Computed values

We ran r2SCAN+rVV10 on CH$_{4}$ on hydroxylated wz-ZnO(0001) with 5.6 nm⁻² bridging OH (molecular adsorbate, areal density 0.92 nm⁻²) (remark: the slab has an unscreened polarization field) and found that its closest nonbonded contact between adsorbate C and surface Zn is 3.28 Å and its largest-magnitude change in C-H bond length on adsorption (signed) is 0.003 Å.